First-principles data

With RPBE on r2SCAN+rVV10 geometries, we obtain for (111)-oriented polar orthorhombic Hf₀.₅Zr₀.₅O₂ (space group Pca2_1) between short-circuited (0001)-oriented ruthenium electrodes (6 cation planes thick, ordered alloy, hcp Ru strained to fit the film, abrupt single-domain model, polarization counted from cubic fluorite, with W in place of all the outermost cations and 1 O added for each outermost cation at its top interface, polarized toward the top interface) (remark: not checked against measurements; the film became distorted at an interface) a through-thickness electric field in the film (positive along P, negative against it) of -2.3 MV/cm.
Calculations on a two-atom system of uncharged O and Fe in free space (lowest electronic state found, relative to the separate atoms) with scalar-relativistic LDA (remark: not checked against measurements) yield an interaction energy ΔE_int at 0.9 Å of 31.32 eV, an interaction energy ΔE_int at 1 Å of 15.24 eV, an interaction energy ΔE_int at 1.1 Å of 5.521 eV, an interaction energy ΔE_int at 1.2 Å of -0.148 eV, an interaction energy ΔE_int at 1.3 Å of -3.833 eV and an interaction energy ΔE_int at 1.4 Å of -5.764 eV.
Calculations on ion-pair production in the gas phase (e + IrOBr₃ → IrOBr₂⁺ + Br⁻ + e) with PBE0-D3(BJ)//ωB97X-D3(BJ) (remark: not checked against measurements) yield a thermochemical threshold Eth(0 K) of 7.82 eV.
Calculations on perovskite SrTiO₃:Hf (1 Hf_Ti per 4 f.u.) ((111) film at 0% biaxial strain, space group P1, pseudocubic axes a ≤ b ≤ c) with PBEsol on r2SCAN+rVV10 geometries (remark: this method missed its lab check; for one orientation of the dopants) yield an ε∞ along a of 5.60, a high-frequency relative permittivity ε∞ in the b direction of 5.61 and a cc component of the high-frequency dielectric tensor ε∞ of 5.50.
With DFT (LDA), we obtain for a rutile TiO₂ supercell (8 formula units) with 1 Hf substituting for Ti ((001) film at -2% biaxial strain, space group C2/m, the ideal rutile cell's axes a ≤ b) (remark: the same calculation in r2SCAN+rVV10 missed its lab check; r2SCAN+rVV10 missed a lab check of how strain shifts anatase's soft mode; undoped rutile TiO2 comes out much too soft) an ω_soft (E ∥ a) of 46 1/cm, a soft phonon frequency for polarization along b of 46 1/cm, a soft phonon frequency for polarization along c of 76 1/cm, a soft-mode fraction of the ionic dielectric constant along a of 0.44, a fractional soft-mode contribution to ε_ion along b of 0.44 and a soft-mode fraction of the ionic dielectric tensor component ε_ion,cc of 0.45.
Calculations on an isolated pair of neutral Ge and Sb atoms (lowest electronic state found, relative to the separate atoms) with scalar-relativistic Hartree-Fock (remark: not checked against measurements) yield an interaction energy ΔE_int at 0.7 Å of 793.1 eV, an interaction energy ΔE_int at 0.8 Å of 486.9 eV, an interaction energy ΔE_int at 0.9 Å of 297.7 eV, an interaction energy ΔE_int at 1 Å of 183.8 eV, an interaction energy ΔE_int at 1.1 Å of 116.1 eV and an interaction energy ΔE_int at 1.2 Å of 75.07 eV.
Calculations on a two-atom system of uncharged Li and Y in free space (lowest electronic state found, spin-unrestricted) with scalar-relativistic r2SCAN yield a ⟨S²⟩ value at R = 0.35 Å of 6.01, a ⟨S²⟩ value at R = 0.4 Å of 6.01, a ⟨S²⟩ value at R = 0.45 Å of 2.01, a ⟨S²⟩ value at R = 0.5 Å of 2.01, a ⟨S²⟩ value at R = 0.6 Å of 2.02 and a ⟨S²⟩ value at R = 0.7 Å of 2.02.
Calculations on an N atom (bonded to 3 Si at 1.72 to 1.79 Å; 5.7 Å into the amorphous Si3N4 from the interface at the Ga face (0001) of GaN) in a stack of Si3N4 on the polar faces of GaN with DFT-HSE06 (remark: one small model of the interface) yield a q_N (IAO, ground state) of -1.11 e.